Calculated properties

[hybrid DFT (HSE06)] Ge6STe5 (Pm), neutral Te vacancy (site 4 of 5), 24-atom cell: calculated widest gap near the Fermi level = 0.688 eV, calculated gap between filled and empty levels = 0.688 eV
[DSH] Hf4S5Se3 (P3m1): calculated widest gap near the Fermi level = 1.636 eV, calculated gap between filled and empty levels = 1.636 eV